Simulation summary

a-InGaZnO4 with OH coverage of 6.9 nm⁻², surface Ga atom (bonded to 3 O, and to Cl of the adsorbate; 1.1 Å below the adsorbate-free surface's top heavy atom) beside reacted SiH2Cl2 (split into ClH2Si (on O) and Cl (on Ga)), adsorbate coverage of 0.86 per nm² by HSE06 ΔSCF on r²SCAN+rVV10 geometries (remark: its lab check passed, but had no case like this; one small patch, and a learned potential made the glass; the surface is metastable, as it has a lower form; its calibration, in a metal, may not carry over; other products may be lower) → Ga 2p3/2 XPS binding energy referred to the vacuum level of the surface before adsorption and calibrated to a single measured peak 1122.55 eV